- cubic TiC (Fm-3m, No. 225), iridium hopping between interstitial positions: r2SCAN Bader charge of Ir (in the lowest state) -0.66 e, magnetic moment of Ir (in the lowest state) 0 μB, relaxation volume (in the lowest state) 22.3 Å³, shortest Ir-C distance (in the lowest state) 2.03 Å, shortest Ir-Ti distance (in the lowest state) 2.28 Å
- Ir(111), with a quarter layer of O in fcc hollows (2×2), surface Ir atom (bonded to 9 Ir, and to O of the adsorbate; 1.2 Å below the adsorbate-free surface's top heavy atom) beside reacted MoOCl4 (split into Cl3MoO (on Ir and O) and Cl (on Ir)), coverage 0.98 per nm²: r²SCAN on r²SCAN+rVV10 geometries (remark: other products may be lower) Bader charge of Ir (ground state) 0.18 e, Bader charge of Ir (with the core hole, counting its charge) 0.01 e
- an extra Ir atom in amorphous CaMgSi2O6, charge +1, mean over cells' lowest sites: r2SCAN (remark: a learned potential made the glass) Bader charge of Ir 0.40 e, net spin moment 0.0 μB
- Ir_i in amorphous WO3, charge +2 e, most stable site in each amorphous cell, cell-averaged: r2SCAN (remark: a learned potential made the glass; charge or spin leaves the guest in some cells) Bader charge of Ir 1.50 e, net spin moment 1 μB
- trigonal W2C (P-31m, No. 162), Ir_i: r2SCAN Bader charge of Ir -0.56 e, magnetic moment of Ir 0 μB, relaxation volume 15.3 Å³, shortest Ir-C distance 2.13 Å, shortest Ir-W distance 2.51 Å
- cubic Rh (Fm-3m, No. 225), cleavage fracture on a (111) plane decorated with Ir_Rh substitutional defects, Ir at the cleaved surface after relaxation, Ir areal density 4.0 nm⁻², i.e. 1 per 4 in-plane primitive cells, uncharged cell, interlayer spacing 2.19 Å at the cut: r2SCAN Bader charge of Ir -0.22 e, shortest Ir-Rh distance 2.623 Å, height of Ir above the outermost host atom -0.04 Å
- Mo2C (Pbcn), Ir on Mo's site: r2SCAN Bader charge of Ir -0.29 e, magnetic moment of Ir 0 μB, relaxation volume -0.8 Å³, shortest Ir-C distance 2.07 Å
- orthorhombic TiSi2 (Cmcm, No. 63), iridium diffusion via vacancies, replacing titanium, paired with a titanium vacancy, with a < c < b: r2SCAN Bader charge of Ir (at the transition state) -2.23 e, magnetic moment of Ir (at the transition state) 0 μB, relaxation volume (at the transition state) 15.3 Å³, shortest Ir-Si distance (at the transition state) 2.25 Å, shortest Ir-Ti distance (at the transition state) 2.88 Å